First-principles data

Formula, Case, Method, Remark, Result
asymmetric 26.5° grain boundary (7 -12 4)/(-13 -6 2) (Σ19) in fcc Cu, -, r2SCAN + Landauer transport, this method missed its lab check; may depend on the cell's size; may not be converged, area-normalized resistance 0.186 fΩ m²; mean electron reflectivity seen from the (7 -12 4) grain 17.3 %; mean electron reflectivity seen from the (-13 -6 2) grain 17.9 %; Landauer conductance divided by cross-sectional area 0.9453 ×10¹⁵ S/m²
Σ57 (871)[-111] symmetric tilt grain boundary in bcc W, -, LAK + Landauer transport, the same calculation in r2SCAN missed its lab check, area-normalized resistance 1.28 fΩ m²; R̄ 47.4 %; Landauer conductance divided by cross-sectional area 0.3709 ×10¹⁵ S/m²
Σ67 (337)[1-10] symmetric tilt grain boundary in fluorite CoSi2, -, LAK + Landauer transport, the same calculation in r2SCAN missed its lab check on pure metals' clean boundaries; a lower structure may exist; may depend on the cell's size; the boundary changed form in its last relaxation, area-normalized resistance 1.53 fΩ m²; R̄ 55.1 %; Landauer conductance divided by cross-sectional area 0.3593 ×10¹⁵ S/m²
Σ15 (5-12)[11-2] symmetric tilt grain boundary in fcc Ag, -, r2SCAN + Landauer transport, this method missed its lab check, area-normalized resistance 0.124 fΩ m²; R̄ 9.85 %; Landauer conductance divided by cross-sectional area 0.7929 ×10¹⁵ S/m²
the Σ59 (7-13)[11-2] symmetric tilt grain boundary in fcc Ir, -, LAK + Landauer transport, the same calculation in r2SCAN missed its lab check, area-normalized resistance 0.659 fΩ m²; R̄ 57.0 %; Landauer conductance divided by cross-sectional area 0.8655 ×10¹⁵ S/m²
the fcc Cu(111) / Si-terminated fluorite CoSi2(111) junction, "listed from the bottom up, matched at 7:3 surface cells, strained by up to 1.4%, each crystal's close-packed rows turned from the last one's by 11°", r2SCAN + Landauer transport, this method missed its lab check on sharp joins of pure metals; an idealized interface, area-normalized resistance 1.77 fΩ m²; average reflection probability R for electrons incident from the lower Cu side 68.5 %; mean electron reflection probability for incidence from the upper CoSi2 56.8 %; Landauer conductance divided by cross-sectional area 0.3531 ×10¹⁵ S/m²
L12 Al3Sc(111) / CsCl-type RhAl(110) junction, "listed from the bottom up, matched at 5:12 surface cells, strained by up to 1.5%, each crystal's close-packed rows turned from the last one's by 19°", LAK + Landauer transport, the same calculation in r2SCAN missed its lab check on sharp joins of pure metals; an idealized interface, area-normalized resistance 3.76 fΩ m²; average electron backscattering probability at the interface for incidence from the lower Al3Sc 68.6 %; mean electron reflection probability for incidence from the upper RhAl 58.5 %; Landauer conductance divided by cross-sectional area 0.1692 ×10¹⁵ S/m²
37° (-4 -3 5)/(-1 0 1) asymmetric grain boundary in θ-CuAl2, -, r2SCAN + Landauer transport, this method missed its lab check on pure metals' clean boundaries; a lower structure may exist; a form of nearly equal energy has another resistance, area-normalized resistance 0.637 fΩ m²; mean electron reflectivity seen from the (-4 -3 5) grain 38.2 %; mean electron reflectivity seen from the (-1 0 1) grain 38.5 %; Landauer conductance divided by cross-sectional area 0.6031 ×10¹⁵ S/m²
the fcc Cu(111) / D513 Cu2Al3(11-20) junction, "listed from the bottom up, matched at 20:3 surface cells, strained by up to 1.6%, each crystal's close-packed rows turned from the last one's by 13°", LAK + Landauer transport, the same calculation in r2SCAN missed its lab check on sharp joins of pure metals; an idealized interface, area-normalized resistance 1.11 fΩ m²; average reflection probability R for electrons incident from the lower Cu side 63.5 %; mean electron reflection probability for incidence from the upper Cu2Al3 27.1 %; Landauer conductance divided by cross-sectional area 0.4069 ×10¹⁵ S/m²
asymmetric 45° grain boundary (11 -2 -9 -8)/(-3 10 -7 -12) in hcp Ru, -, PBEsol + Landauer transport, the same calculation in r2SCAN missed its lab check, area-normalized resistance 0.734 fΩ m²; mean electron reflectivity seen from the (11 -2 -9 -8) grain 53.0 %; average reflection probability of electrons arriving from the (-3 10 -7 -12) grain 56.1 %; Landauer conductance divided by cross-sectional area 0.7432 ×10¹⁵ S/m²
Σ37 (743)[-111] symmetric tilt grain boundary in bcc Mo, -, LAK + Landauer transport, the same calculation in r2SCAN missed its lab check, area-normalized resistance 0.773 fΩ m²; R̄ 47.1 %; Landauer conductance divided by cross-sectional area 0.6090 ×10¹⁵ S/m²
Σ3 (112)[1-10] symmetric tilt grain boundary in rock-salt TaC, -, PBEsol + Landauer transport, the same calculation in r2SCAN missed its lab check on pure metals' clean boundaries, area-normalized resistance 1.56 fΩ m²; R̄ 63.3 %; Landauer conductance divided by cross-sectional area 0.4062 ×10¹⁵ S/m²
bcc molybdenum (110) junction with an approximately 4 Å thick melt-quenched MoO2 film at the interface, "the lowest in energy of 3 small samples, listed from the bottom up, close-packed rows parallel", PBEsol + Landauer transport, the same calculation in r2SCAN missed its lab check on sharp joins of pure metals; a learned potential made the glass; the film has reacted with the leads, area-normalized resistance 3.24 fΩ m²; R̄ 79.5 %; Landauer conductance divided by cross-sectional area 0.2456 ×10¹⁵ S/m²
Ru(0001)/TiSi(010) contact with hcp Ru below and FeB-type TiSi above, "listed from the bottom up, matched at 15:3 surface cells, strained by up to 1.6%, each crystal's close-packed rows turned from the last one's by 8°", r2SCAN + Landauer transport, this method missed its lab check on sharp joins of pure metals; an idealized interface; it has moments that may be an artifact, area-normalized resistance 4.19 fΩ m²; average reflection probability R for electrons incident from the lower Ru side 90.7 %; mean electron reflection probability for incidence from the upper TiSi 39.2 %; Landauer conductance divided by cross-sectional area 0.1550 ×10¹⁵ S/m²
O at the asymmetric 52.2° grain boundary (3 -4 0)/(2 -11 10) (Σ75) in CsCl-type NiAl, "lowest arrangement found, 3.25 solute atoms per nm²", r2SCAN + Landauer transport, this method missed its lab check on pure metals' clean boundaries; a lower structure may exist; may depend on the cell's size; may not be converged, area-normalized resistance 1.01 fΩ m²; mean electron reflectivity seen from the (3 -4 0) grain 50.9 %; mean electron reflectivity seen from the (2 -11 10) grain 51.3 %; Landauer conductance divided by cross-sectional area 0.5038 ×10¹⁵ S/m²
asymmetric 27.8° grain boundary (2 -8 7)/(-10 4 1) (Σ13) in CsCl-type IrAl, -, PBEsol + Landauer transport, the same calculation in r2SCAN missed its lab check on pure metals' clean boundaries; a form of nearly equal energy has another resistance; may not be converged, area-normalized resistance 6.72 fΩ m²; mean electron reflectivity seen from the (2 -8 7) grain 68.2 %; mean electron reflectivity seen from the (-10 4 1) grain 69.2 %; Landauer conductance divided by cross-sectional area 0.1023 ×10¹⁵ S/m²
the fcc Ir(111) / C40 NbSi2(0001) junction, "listed from the bottom up, matched at 3:1 surface cells, strained by up to 0.9%, close-packed rows parallel", r2SCAN + Landauer transport, this method missed its lab check on sharp joins of pure metals; an idealized interface, area-normalized resistance 2.31 fΩ m²; average reflection probability R for electrons incident from the lower Ir side 86.8 %; mean electron reflection probability for incidence from the upper NbSi2 28.3 %; Landauer conductance divided by cross-sectional area 0.2490 ×10¹⁵ S/m²
(20-23) twin–matrix interface in MoP (structure type WC), -, r2SCAN + Landauer transport, this method missed its lab check on pure metals' clean boundaries, area-normalized resistance 2.03 fΩ m²; R̄ 59.1 %; Landauer conductance divided by cross-sectional area 0.2909 ×10¹⁵ S/m²
the fcc Rh(111) / D022 Al3Nb(112) junction, "listed from the bottom up, matched at 13:3 surface cells, strained by up to 2.4%, each crystal's close-packed rows turned from the last one's by 21°", r2SCAN + Landauer transport, "this method missed its lab check on sharp joins of pure metals; an idealized interface; sensitive to the cell, as the crystal has few channels; it has moments that may be an artifact", area-normalized resistance 9.29 fΩ m²; average reflection probability R for electrons incident from the lower Rh side 96.9 %; mean electron reflection probability for incidence from the upper Al3Nb 28.7 %; Landauer conductance divided by cross-sectional area 0.06761 ×10¹⁵ S/m²
[1-100]-tilt symmetric grain boundary on (22-43) in hcp-Os, -, PBEsol + SOC + Landauer transport, the same calculation in r2SCAN missed its lab check, area-normalized resistance 0.877 fΩ m²; R̄ 52.6 %; Landauer conductance divided by cross-sectional area 0.6002 ×10¹⁵ S/m²
C54 TiSi2(001) / 7 atomic planes of Ta-terminated rock-salt TaN(111) / C54 TiSi2(001) junction, "listed from the bottom up, matched at 3:7:3 surface cells, strained by up to 0.4%, each crystal's close-packed rows turned from the last one's by 18° then 18°, with a the shortest axis and c the longest", r2SCAN + Landauer transport, this method missed its lab check on sharp joins of pure metals; an idealized interface; a lower structure may exist, area-normalized resistance 3.91 fΩ m²; R̄ 67.9 %; Landauer conductance divided by cross-sectional area 0.1734 ×10¹⁵ S/m²
the Σ21 (4-21)[11-2] symmetric tilt grain boundary in rock-salt HfN, -, r2SCAN + Landauer transport, this method missed its lab check on pure metals' clean boundaries; may not be converged, area-normalized resistance 1.70 fΩ m²; R̄ 65.9 %; Landauer conductance divided by cross-sectional area 0.3879 ×10¹⁵ S/m²
Σ13 (510)[001] symmetric tilt grain boundary in fluorite NiSi2, -, PBEsol + Landauer transport, the same calculation in r2SCAN missed its lab check on pure metals' clean boundaries; a lower structure may exist, area-normalized resistance 3.05 fΩ m²; R̄ 62.8 %; Landauer conductance divided by cross-sectional area 0.2058 ×10¹⁵ S/m²
the bcc Mo(110) / about 10 Å of melt-quenched Ta2N / bcc Mo(110) junction, "the lowest in energy of 3 small samples, listed from the bottom up, close-packed rows parallel", PBEsol + Landauer transport, the same calculation in r2SCAN missed its lab check on sharp joins of pure metals; a learned potential made the glass; the film has reacted with the leads, area-normalized resistance 3.04 fΩ m²; R̄ 78.5 %; Landauer conductance divided by cross-sectional area 0.2577 ×10¹⁵ S/m²
bcc Mo(110) / Al3-terminated C15 Al2La(111) junction, "listed from the bottom up, matched at 12:3 surface cells, strained by up to 2.7%, close-packed rows parallel", LAK + Landauer transport, the same calculation in r2SCAN missed its lab check on sharp joins of pure metals; an idealized interface, area-normalized resistance 2.93 fΩ m²; average reflection probability R for electrons incident from the lower Mo side 79.7 %; mean electron reflection probability for incidence from the upper Al2La 50.4 %; Landauer conductance divided by cross-sectional area 0.2218 ×10¹⁵ S/m²
two MnP-type NiSi(010) electrodes joined by 3.5 N atoms per nm², "listed from the bottom up, close-packed rows parallel", r2SCAN + Landauer transport, this method missed its lab check on sharp joins of pure metals; an idealized interface, area-normalized resistance 1.31 fΩ m²; R̄ 42.1 %; Landauer conductance divided by cross-sectional area 0.3226 ×10¹⁵ S/m²
the fcc Al(111) / 14.5 O atoms per nm² / fcc Al(111) junction, "listed from the bottom up, close-packed rows parallel, the two leads twinned", r2SCAN + Landauer transport, this method missed its lab check on sharp joins of pure metals; an idealized interface, area-normalized resistance 8.38 fΩ m²; R̄ 92.1 %; Landauer conductance divided by cross-sectional area 0.1100 ×10¹⁵ S/m²
the (11-22) twin boundary in WC-type WC, -, LAK + Landauer transport, the same calculation in r2SCAN missed its lab check on pure metals' clean boundaries, area-normalized resistance 5.83 fΩ m²; R̄ 55.1 %; Landauer conductance divided by cross-sectional area 0.09438 ×10¹⁵ S/m²
Σ9 (110) twist grain boundary in fcc Rh, -, r2SCAN + Landauer transport, this method missed its lab check; may not be converged, area-normalized resistance 0.412 fΩ m²; R̄ 48.9 %; Landauer conductance divided by cross-sectional area 1.185 ×10¹⁵ S/m²
the bcc W(110) / one sheet of 2H-TaS2 / bcc W(110) junction, "listed from the bottom up, matched at 11:8:11 surface cells, strained by up to 2%, each crystal's close-packed rows turned from the last one's by 11° then 11°, taking the sheet's zigzag rows", PBEsol + SOC + Landauer transport, the same calculation in r2SCAN missed its lab check on sharp joins of pure metals; an idealized interface, area-normalized resistance 7.87 fΩ m²; R̄ 85.9 %; Landauer conductance divided by cross-sectional area 0.1092 ×10¹⁵ S/m²
the CsCl-type RuSi(110) / 6.7 Cl atoms per nm² / CsCl-type RuSi(110) junction, "listed from the bottom up, close-packed rows parallel", PBEsol + Landauer transport, the same calculation in r2SCAN missed its lab check on sharp joins of pure metals; an idealized interface, area-normalized resistance 6.53 fΩ m²; R̄ 74.8 %; Landauer conductance divided by cross-sectional area 0.1146 ×10¹⁵ S/m²
two Os2Al3-type Ru2Al3(110) electrodes joined by 8 Cl atoms per nm², "listed from the bottom up, close-packed rows parallel", LAK + Landauer transport, the same calculation in r2SCAN missed its lab check on sharp joins of pure metals; an idealized interface, area-normalized resistance 4.48 fΩ m²; R̄ 69.5 %; Landauer conductance divided by cross-sectional area 0.1551 ×10¹⁵ S/m²